Computed values

| Crystal | Space group | Case | Functional | Remark | Result |
|---|---|---|---|---|---|
| YCdGa | #63 | - | BEEF-vdW | - | D(E) averaged from about 0.4 eV below to about 0.4 eV above E_F 0.559 states/eV per atom |
| AlNbO4(110) surface | #15 | 8.6 Å film | SevenNet-0 (machine-learned potential) | - | surface energy σ 1.09 J/m2 |
| BaSr3Ni2O8 | #38 | - | PBEsol | - | mean bond length at the Sr site for 9-fold coordination 2.628 Å |
| CoAu8(100) surface | #139 | 13.0 Å film | r2SCAN | not the ground state | WF 4.86 eV |